r2SCAN run on Co5Zn2SiB2 (P4/mbm) finished: absorption of a small sphere in water (400 to 700 nm) = 19 μm²/μm³, absorption of a small sphere in water (700 to 1350 nm) = 5.1 μm²/μm³
r²SCAN+rVV10 run on francium thallium bromide Fr4TlBr5 (I4, No. 79) finished: energy above hull = 60 meV/atom, density = 5.29 g/cm³, formation energy with spin-orbit coupling = -1.708 eV/atom
r2SCAN run on Ba-Mg-In compound Ba2Mg9In3 (C2/c, No. 15) finished: states at the Fermi level = 0.32 per eV per atom
r2SCAN run on copper rhodium sulfide CuRh5S8 (F-43m, No. 216) finished: net magnetic moment = 0.00 μB per atom